Simulation summary

[GFN1-xTB (tight binding)] monoclinic NbMoS4 (Pm) (remark: doubtful: the cell and its end members may not have kept one structure): enthalpy of mixing ΔH_mix from the R3m end members MoS2 and NbS2 = -77.99 meV per atom